Simulation summary

H at an interstitial site in amorphous InGaZnO$_{4}$ formed by cooling at 270 K/ps, 168-atom model no. 1, E$_{F}$ = E$_{CBM}$, chemical potential from ½H$_{2}$ / DFT-HSE06 (remark: a learned potential made the glass; not checked against measurements) / formation energy E^f[X^q] of the lowest-energy site, q = +1: -0.95 eV / energy of formation at the most favourable site (charge -1, only the hydride included at -1): 0.56 eV / formation energy of a hydroxyl with two nearby trapped electrons at the most stable site in charge state -1: 0.22 eV